* VMnIrNi (Pmmm), +2% uniaxial strain along [100], other dimensions held: optB88-vdW (remark: doubtful) magnetic moment 0.46 μB/atom
* TiAuGa (F-43m), with the lattice vectors of HfAuGa: PET-OMAD-S (machine-learned potential) lowest zone-center optical phonon frequency (negative if imaginary) 157.7 1/cm
* Ga2IClBr4 (P1): HSE06+D3(BJ) lowest zone-center optical phonon frequency (negative if imaginary) 59.03 1/cm
* NaCu3SSe (P3m1): PET-OMAD-S (machine-learned potential) compression modulus 20 GPa
* Zr4CP3 (Pm-3m): MS0 heat of formation -1.08 eV/atom
* CaV2O6 (C2/m): HSE06 hybrid DFT calculated Eg^dir 4.531 eV
* Cd3ZnS2Te2 (P3m1), at p = 3 GPa: r2SCAN meta-GGA lowest zone-center optical phonon frequency (negative if imaginary) 19.08 1/cm
* Mg2Hg2SSe3 (P3m1): r2SCAN meta-GGA D_calc 5.525 g cm⁻³, mean nearest-neighbour (NN) spacing 2.560 Å, a-axis length 4.257 Å, lattice parameter c 13.77 Å, average distance from the Mg site to its 4 nearest neighbors 2.563 Å
* Al3BN4 (P-43m), at 4.5 GPa: rMGGAC calculated Eg^dir 4.195 eV
* CaAgZnSi2 (I-4m2): WC mean density of states in a window of roughly ±0.2 eV centred on EF 0.206 states/eV per atom
* MgGa2GeO6 (R3), with the lattice vectors of MgGa2SnO6: r2SCAN meta-GGA mean nearest-neighbour (NN) spacing 1.954 Å, average distance from the Ge site to its 6 nearest neighbors 1.942 Å
* YNiZn4 (R3m): HSE06 hybrid DFT (remark: doubtful: the cell is unstable against strain in DFT) elastic stiffness constant C11 102.5 GPa, elastic stiffness constant C12 95.32 GPa, elastic stiffness constant C13 61.35 GPa, elastic stiffness constant C33 154.8 GPa, elastic stiffness constant C44 -1.77 GPa
* SnSi3 (R3m), +1.6% isotropic strain within the (0001) plane: SevenNet-l3i5 (machine-learned potential) volume 24.5 Å³ per atom
* Si2SeS2 (Cc): DFT (PBEsol) (remark: without LO-TO splitting) maximum zone-center phonon frequency (no LO-TO splitting) 562 1/cm
* Ti3WAl2 (P4/mmm): DFT (PBEsol) elastic stiffness constant C33 185.3 GPa, elastic stiffness constant C44 89.03 GPa, unscreened plasma energy averaged over polarisation directions 2.853 eV, bare in-plane plasma frequency ωp,ab 3.174 eV, c-axis Drude plasma frequency 2.067 eV, product of resistivity and electron mean free path, averaged over directions 17.72 10⁻¹⁶ Ω m²
* orthorhombic lanthanum copper oxide: PBEsol+DMFT calculated bandgap 0.93 eV
* MoIr5 (Cmmm): HSE12s (remark: without LO-TO splitting) maximum zone-center phonon frequency (no LO-TO splitting) 242 1/cm
* Ti2WIn (P4/mmm), uniaxial strain ε = +3% along [110]: HSE03+SOC mean density of states in a window of roughly ±0.2 eV centred on EF 0.488 states/eV per atom, mean Fermi speed 3.988 10⁵ m/s, elastic strain energy 10.14 meV/atom, uniaxial stress (+ tensile, − compressive) 6.223 GPa
* C2MgN2S2 (P2_1/c): r2SCAN meta-GGA harmonic mean of the directional hole effective masses 2.214 m0
* Sr2Ca4TeSe5 (C2/m): optB86b-vdW (remark: doubtful: it includes the strain energy of another functional's geometry) excess enthalpy over a mechanical mixture of P-3m1 SrCa2Te3 and P-3m1 SrCa2Se3 10.40 meV/atom
* Cs3Ag3P2 (R-3m): DFT (PBEsol) lowest zone-center optical phonon frequency (negative if imaginary) 43.36 1/cm, relative permittivity εr (electronic contribution, averaged over directions) 7.242, directionally averaged long-wavelength refractive index 2.691
* Hf2ZrCo3Ni3Ga3 (Imm2): TM (remark: doubtful: it includes the strain energy of another functional's geometry) heat of formation -0.54 eV/atom
* BaSrCa2Sb2O (I4mm): PBEsol0 compression modulus 47 GPa
* Zn5Se3STe (Cm), -1% isotropic strain within the (001) plane: DFT (PBEsol) (remark: doubtful) static dielectric constant ε0 10.4